{"formula": "free-standing rutile (P42/mnm) TiO2(101) slab with 4 cation layers", "case": "bare", "xc": "HSE06 on r2SCAN+rVV10 geometries", "remark": "not checked against measurements", "surface energy per unit area (mean of both faces) [J/m^2]": 1.09, "magnitude of the vacuum potential step across the slab [eV]": 0.00}
{"formula": "free-standing (110) slab of polar orthorhombic (Pca21) HfO2 with 8 cation layers", "case": "polar axis c, at +1.5% biaxial strain, bare", "xc": "LDA on r2SCAN+rVV10 geometries", "remark": "not checked against measurements", "surface energy per unit area (mean of both faces, relative to the equally strained crystal) [J/m^2]": 1.79, "formation energy from unstrained monoclinic (P21/c) bulk [meV per cation]": 616.0, "E_rel of the parent bulk at equal strain (ref. unstrained bulk m-phase, P21/c) [meV per cation]": 90.0, "magnitude of the vacuum potential step across the slab [eV]": 0.01}
{"formula": "a free-standing (211) film of 5 cation layers cut from antipolar orthorhombic (Pbca) ZrO2", "case": "indexed on a 10.1 × 5.3 × 5.1 Å cell, in-plane lattice relaxed, with areas as cut, bare", "xc": "LDA on r2SCAN+rVV10 geometries", "remark": "not checked against measurements", "surface energy per unit area (mean of both faces) [J/m^2]": 1.32, "relative energy ΔE referenced to monoclinic P21/c bulk [meV per cation]": 402.8, "ΔE_bulk of the parent phase relative to the m-phase (P21/c) [meV per cation]": 26.4, "magnitude of the vacuum potential step across the slab [eV]": 0.00}
{"formula": "a free-standing (110) film of 8 cation layers cut from cubic (fluorite, Fm-3m) CeO2", "case": "with 1 NH3 taken up on each face per 42 Å² cell", "xc": "LDA on r2SCAN+rVV10 geometries", "remark": "not checked against measurements", "surface energy per unit area (mean of both faces, relative to the crystal and free NH3 at 0 K) [J/m^2]": 0.96, "energy relative to the bulk cubic (fluorite, Fm-3m) phase and free NH3 at 0 K [meV per cation]": 311.3, "ΔE_ads per NH3 vs. the bare slab (exothermic if negative) [eV]": -0.995}
{"formula": "M-phase (P21/c) Hf0.5Zr0.5O2 (100) film with 6 layers of metal ions and vacuum on both sides", "case": "Hf and Zr in alternate planes, with 1 × (O replaced by 2 F) on each face per 27 Å² cell", "xc": "r2SCAN+rVV10", "remark": "not checked against measurements", "surface energy per unit area (mean of both faces, relative to the crystal and free HF and H2O at 0 K) [J/m^2]": 0.56, "E_rel w.r.t. bulk monoclinic P21/c, HF(g) and H2O(g) at 0 K [meV per cation]": 160.6, "E_sub per substitution of 2 F for one O on the pristine slab, using HF and producing H2O (negative when energetically favoured) [eV]": -2.572, "magnitude of the vacuum potential step across the slab [eV]": 0.11, "ionisation potential shift relative to the clean slab (measured from the bulk valence band maximum, averaged over the two faces) [eV]": 1.21}
{"formula": "orthorhombic ZrSi2", "sg": "Cmcm, No. 63", "case": "(1 0 0) surface plane, axes: 3.7 × 14.8 × 3.7 Å", "xc": "r2SCAN+rVV10//rev-vdW-DF2", "remark": "not checked against measurements", "surface energy per unit area [J/m^2]": 2.16}
{"formula": "orthorhombic NiSi", "sg": "Pnma, No. 62", "case": "(1 0 1) surface plane, outer planes as cut: Si/Si/Si/Si at depths of 0.0/0.6/1.4/2.0 Å, axes: 5.2 × 3.4 × 5.6 Å", "xc": "optB88-vdW//rev-vdW-DF2", "remark": "not checked against measurements", "surface energy per unit area (at mid-range chemical potentials) [J/m^2]": 2.35}
{"formula": "freestanding MgO thin film with (100) surfaces and 8 cation layers derived from the Fm-3m rocksalt structure", "case": "2×2 cell, with 2 HF taken up on each face per 35 Å² cell", "xc": "PBEsol on r2SCAN+rVV10 geometries", "remark": "not checked against measurements", "surface energy per unit area (mean of both faces, relative to the crystal and free HF at 0 K) [J/m^2]": -0.13, "energy relative to the bulk rock salt (Fm-3m) phase and free HF at 0 K [meV per cation]": -17.7, "ΔE_ads per HF vs. the bare slab (exothermic if negative) [eV]": -1.236}